Simulation summary

| Formula | Space group | Case | Functional | Lattice constant a [Å] | Lattice constant b [Å] | Lattice constant c [Å] | Mean distance from the doped site to its 2 nearest neighbours [Å] | Change in volume per atom [%] |
|---|---|---|---|---|---|---|---|---|
| intermetallic BaCaLa2Rh | P2/m | substitutional cadmium on the calcium site, 1/6 substitution | DFT (r2SCAN) | 5.590 | 5.564 | 6.031 | 2.759 | -2.855 |